{"formula": "In₄N₅Y", "sg": "I4/m", "xc": "r2SCAN", "volume per atom [Å3/atom]": 13.1}
{"formula": "Ge3SO6", "sg": "Cmcm", "xc": "rev-vdW-DF2", "volume per atom [Å3/atom]": 14.8}
{"formula": "half-Heusler GePtTi", "case": "(111) in-plane biaxial strain of +1%", "xc": "PBEsol", "volume per atom [Å3/atom]": 17.5}
{"formula": "Zn4SnS6", "sg": "Cc", "xc": "PBEsol", "volume per atom [Å3/atom]": 21.3}